DFT results

crystal & system & functional & remark & Ru 3d5/2 core-level shift with respect to the substrate line [eV] \\
\hline
RuAl(110) (clean surface) & surface Ru atom (bonded to 6 Al and 4 Ru, and to C of the adsorbate; level with the adsorbate-free surface's top heavy atom; one of 2 alike) beside reacted CF (split into C (on Al and Ru) and F (on Al and Ru)), surface coverage 1.00 nm⁻² & PBEsol ΔSCF on r2SCAN+rVV10 geometries & its lab check passed, but had no case like this; other products may be lower & 0.46 \\